- amorphous Ge15Te44Se41: r²SCAN with HSE06's shift (remark: a learned potential made the glass) index of refraction at 1550 nm 3.576
- a-Se0.32S0.31Ge0.22P0.15: r²SCAN with HSE06's shift (remark: a learned potential made the glass) index of refraction at 1550 nm 2.350
- a-Te0.57Ge0.29Si0.14: r²SCAN with HSE06's shift (remark: a learned potential made the glass) index of refraction at 1550 nm 3.899
- a-Te0.48Si0.26As0.14S0.12: r²SCAN with HSE06's shift (remark: a learned potential made the glass) index of refraction at 1550 nm 2.853